{"compound": "LaNiB", "space_group": "P6_3/mmc", "method": "r²SCAN", "density [g/cm³]": 6.97, "energy above competing phases [meV/atom]": 206, "cohesive energy [eV/atom]": 5.15, "states at Fermi level [per eV per atom]": 0.73}
{"compound": "La2ZnNiS5", "space_group": "Pbcm", "method": "r2SCAN+rVV10", "density [g/cm³]": 4.79, "energy above competing phases [meV/atom]": 76, "cohesive energy [eV/atom]": 5.04}
{"compound": "Mn2GeSe5", "space_group": "Pm", "method": "r2SCAN+rVV10", "density [g/cm³]": 5.57, "energy above competing phases [meV/atom]": 53, "cohesive energy [eV/atom]": 3.61, "states at Fermi level [per eV per atom]": 0.25}
{"compound": "TiNb3S6", "space_group": "P6_322", "method": "r²SCAN", "density [g/cm³]": 4.73, "cohesive energy [eV/atom]": 5.64, "states at Fermi level [per eV per atom]": 0.033}
{"compound": "Ga2SiN3", "space_group": "Pmn21", "method": "r²SCAN", "density [g/cm³]": 4.99, "energy above competing phases [meV/atom]": 121, "cohesive energy [eV/atom]": 4.86}
{"compound": "BSF", "space_group": "Pca2_1", "system": "no spin", "method": "r2SCAN+rVV10", "density [g/cm³]": 2.48, "cohesive energy [eV/atom]": 5.00}
{"compound": "La2O3", "space_group": "Pbcn", "method": "r²SCAN", "density [g/cm³]": 6.27, "energy above competing phases [meV/atom]": 56, "cohesive energy [eV/atom]": 6.90, "experiment": "La2O3 (P-3m1): density 6500 kg/m³, cohesive energy 6.98 eV per atom (atomization enthalpy at 298 K, from measured heats, thermochemical cycle)"}
{"compound": "WCu3", "space_group": "P21", "method": "r²SCAN", "density [g/cm³]": 12.19, "energy above competing phases [meV/atom]": 65, "cohesive energy [eV/atom]": 4.85, "states at Fermi level [per eV per atom]": 0.33}
{"compound": "Hf3P4", "space_group": "P6_3mc", "method": "r2SCAN+rVV10", "density [g/cm³]": 8.25, "energy above competing phases [meV/atom]": 129, "cohesive energy [eV/atom]": 6.04, "states at Fermi level [per eV per atom]": 0.36}
{"compound": "Ge2ON2", "space_group": "C2/c", "method": "r²SCAN", "density [g/cm³]": 4.28, "energy above competing phases [meV/atom]": 104, "cohesive energy [eV/atom]": 4.59}
{"compound": "ordered GaSb0.5As0.5", "space_group": "Pna2_1", "method": "r2SCAN+rVV10", "density [g/cm³]": 5.52, "energy above competing phases [meV/atom]": 26, "cohesive energy [eV/atom]": 3.28}
{"compound": "CaLa2ZrSe6", "space_group": "P2_1/c", "method": "r²SCAN", "density [g/cm³]": 5.48, "energy above competing phases [meV/atom]": 43, "cohesive energy [eV/atom]": 5.17}